DFT results

1. SrSnP [P4/nmm], neutral P vacancy, 24-atom host supercell: r2SCAN meta-GGA maximum host-atom displacement 0.287 Å
2. NaCl-type sodium iodide, neutral I self-interstitial, 32-atom host supercell: GGA-PBEsol maximum host-atom displacement 1.443 Å
3. NiCo2S4 (nickel cobalt sulfide) [I41/amd], neutral Co self-interstitial, 28-atom host supercell: GGA-PBEsol maximum host-atom displacement 0.259 Å
4. ordered Ge1.5Si1.5N4 [P-6], neutral interstitial H atom, 28-atom host supercell: GGA-PBEsol maximum host-atom displacement 0.165 Å
5. wurtzite indium arsenide, neutral interstitial Ar atom, 36-atom host supercell: r2SCAN meta-GGA maximum host-atom displacement 0.166 Å
6. CaSbAsO6 [P312], neutral O vacancy, 27-atom cell: GGA-PBEsol maximum host-atom displacement 0.433 Å
7. KPt2S3 [R-3m], neutral Pt self-interstitial, 24-atom host supercell: r2SCAN meta-GGA maximum host-atom displacement 0.470 Å
8. LaNiSi [I41md], neutral Ni self-interstitial, 30-atom host supercell: DFT-LDA maximum host-atom displacement 0.380 Å
9. TaSn3Se8 [P2/m], neutral Sn self-interstitial, 24-atom host supercell: PBE+D3(BJ) maximum host-atom displacement 0.337 Å
10. ordered Ga0.75Al0.25As [Pm], neutral interstitial Li atom, 32-atom host supercell: GGA-PBE maximum host-atom displacement 0.117 Å
11. ordered In0.5Al0.5N [R-3m], neutral interstitial O atom, -0.5% biaxial epitaxial strain on (0001) (ordered-phase indexing), 28-atom simulation cell: GGA-PBEsol maximum host-atom displacement 0.708 Å
12. GaAs [R-3m], neutral As interstitial, 28-atom cell: r2SCAN meta-GGA maximum host-atom displacement 1.321 Å
13. rock-salt manganese(II) oxide [Fm-3m], neutral O self-interstitial, 32-atom host supercell: GGA-PBEsol (remark: not the ground state) maximum host-atom displacement 0.526 Å
14. CSi3 [P-4m2], neutral Si vacancy (next to 2 C), 32-atom cell: GGA-PBEsol maximum host-atom displacement 0.518 Å
15. ordered In0.5Ga0.5As0.5Sb0.5 [R3m], neutral Sb self-interstitial, 52-atom host supercell: DFT-LDA maximum host-atom displacement 1.684 Å
16. Al2Se3 (aluminum selenide) [Cc], neutral interstitial He atom, 30-atom host supercell: r2SCAN meta-GGA maximum host-atom displacement 0.212 Å
17. Mo2S3Se [P3m1], neutral Se interstitial, 24-atom cell: PBE+D3(BJ) maximum host-atom displacement 0.985 Å
18. Pt5TlSi [P4/mmm], neutral Pt self-interstitial, +2.25% biaxial epitaxial strain on (001) (ordered-phase indexing), 28-atom simulation cell: GGA-PBEsol maximum host-atom displacement 0.157 Å
19. NbMoGe4 [Pmc21], neutral Nb self-interstitial, 24-atom host supercell: GGA-PBEsol maximum host-atom displacement 0.378 Å
20. Hf3TaSe7Te [P3m1], neutral Ta self-interstitial, 36-atom host supercell: rVV10 maximum host-atom displacement 0.261 Å
21. CuInSe2 (copper indium diselenide) [P-4m2], neutral interstitial He atom, 32-atom host supercell: r2SCAN meta-GGA maximum host-atom displacement 0.083 Å
22. YLuCl6 [P-6], neutral Y self-interstitial, 24-atom host supercell: r2SCAN meta-GGA maximum host-atom displacement 0.228 Å
23. ordered Mg0.5Zn0.5O [P3m1], neutral Mg self-interstitial, 36-atom host supercell: GGA-PBEsol maximum host-atom displacement 0.730 Å
24. TaWSi2C4 [P3m1], neutral interstitial Cu atom, 32-atom host supercell: GGA-PBE maximum host-atom displacement 0.284 Å